{"formula": "RbCa4AsO3", "sg": "P-6m2", "xc": "MACE-MPA-0 (machine-learned potential)", "lowest optical phonon at the zone centre (negative if imaginary) [cm⁻¹]": -45.31}
{"formula": "CoFe2Mn", "sg": "#156", "xc": "MACE-MPA-0 (machine-learned potential)", "lowest optical phonon at the zone centre (negative if imaginary) [cm⁻¹]": 87.09}
{"formula": "LuYO3", "sg": "#167", "xc": "MACE-MPA-0 (machine-learned potential)", "lowest optical phonon at the zone centre (negative if imaginary) [cm⁻¹]": -195.1}
{"formula": "2H-WS2", "case": "ε_[11-20] = -1.5%, uniaxial", "xc": "rVV10", "lowest optical phonon at the zone centre (negative if imaginary) [cm⁻¹]": 25.28}
{"formula": "CrZr4NbN6", "sg": "P-3m1", "xc": "PET-OMat-S (machine-learned potential)", "lowest optical phonon at the zone centre (negative if imaginary) [cm⁻¹]": 90.29}
{"formula": "AlN", "sg": "#194", "xc": "PBEsol+D3", "lowest optical phonon at the zone centre (negative if imaginary) [cm⁻¹]": 207.0}
{"formula": "Pb3Mo2O7", "sg": "I4/mmm", "xc": "MACE-MPA-0 (machine-learned potential)", "lowest optical phonon at the zone centre (negative if imaginary) [cm⁻¹]": -81.92}
{"formula": "α-Si3N4", "xc": "DFT (PBE)", "lowest optical phonon at the zone centre (negative if imaginary) [cm⁻¹]": 194.2, "mean electronic relative permittivity": 4.295, "measured": "Si3N4 (amorphous): electronic permittivity = 3.8"}
{"formula": "VTaMoC3", "sg": "P3m1", "xc": "SevenNet-l3i5 (machine-learned potential)", "lowest optical phonon at the zone centre (negative if imaginary) [cm⁻¹]": 73.44}
{"formula": "Pt2Si", "sg": "I4/mmm", "case": "+1.6% biaxial strain in the (110) plane", "xc": "DFT (PBE)", "lowest optical phonon at the zone centre (negative if imaginary) [cm⁻¹]": 116.2}
{"formula": "FeNaN", "sg": "#186", "case": "under biaxial strain of -0.5% in the (10-10) plane", "xc": "PET-OMat-S+D3(BJ) (machine-learned potential)", "lowest optical phonon at the zone centre (negative if imaginary) [cm⁻¹]": 55.87}
{"formula": "In4SeS3", "sg": "#1", "xc": "PBE+D3(BJ)", "lowest optical phonon at the zone centre (negative if imaginary) [cm⁻¹]": 50.40}
{"formula": "SnSiGe2O8", "sg": "#10", "xc": "rigid-ion Morse (force field)", "lowest optical phonon at the zone centre (negative if imaginary) [cm⁻¹]": -118.4}
{"formula": "AlBN2", "sg": "#156", "case": "(0001)-plane biaxial strain: -2.4%, cell clamped out of plane", "xc": "DFT (PBEsol)", "lowest optical phonon at the zone centre (negative if imaginary) [cm⁻¹]": 298.0, "mean electronic relative permittivity": 4.930}
{"formula": "Ga2Zn3Pt3", "sg": "#25", "xc": "SevenNet-l3i5 (machine-learned potential)", "lowest optical phonon at the zone centre (negative if imaginary) [cm⁻¹]": 38.16}
{"formula": "Mo5Ni", "sg": "P-6m2", "xc": "PET-OMat-S (machine-learned potential)", "lowest optical phonon at the zone centre (negative if imaginary) [cm⁻¹]": -52.17}